Q: What does PBE0 give for the Zr-Ba pair ($\mathrm{Zr_{Hf}}$–$\mathrm{Ba_{Hf}}$) in monoclinic HfO$_2$ in #14 (remark: the host may rearrange around Ba_Hf–Zr_Hf(0))?
A: The metastable transition level above valence band (0/-1) is 2.00 eV.